DFT results

the third transition state in the aqueous cleavage of the Si-N bond of Si(NH2)3-N(CH3)SiH3 (a cluster model of SiCN) by HF with H3O⁺, 3 further explicit waters, etchant at 1 mol/L, its parts already together, associative path; at this point: 2 H transfers | ωB97M-V/SMD//B3LYP-D4 | Si–N(leaving group) Wiberg bond index 0.76
third intermediate in the aqueous cleavage of the Si-N bond of Si(NH2)2(OH)-NHSiH3 (a cluster model of silicon nitride) by acid hydrolysis with H3O⁺, 6 further explicit waters, etchant at 1 mol/L, associative path; at this point: adduct | ωB97M-V/SMD//B3LYP-D4 | Si–N(leaving group) Wiberg bond index 0.78 | IAO partial charge of the central Si 1.78 e | charge of the departing N atom in the intrinsic atomic orbital basis -1.18 e
second transition state for Si-N bond cleavage in the silicon nitride cluster model Si(OH)3-NHSiH3 by HF in water, 1 further explicit water, etchant at 1 mol/L, associative path; at this point: Si-N breaks | ωB97M-V/SMD//B3LYP-D4 | Si–N(leaving group) Wiberg bond index 0.11 | IAO partial charge of the central Si 1.97 e | charge of the departing N atom in the intrinsic atomic orbital basis -1.01 e
the fourth transition state in the aqueous cleavage of the Si-N bond of SiF3-NHSiH3 (a cluster model of silicon nitride) by F⁻, 4 further explicit waters, etchant at 1 mol/L, associative path; at this point: Si-N breaks | ωB97M-V/SMD//B3LYP-D4 | Si–N(leaving group) Wiberg bond index 0.06 | IAO partial charge of the central Si 2.02 e | charge of the departing N atom in the intrinsic atomic orbital basis -1.01 e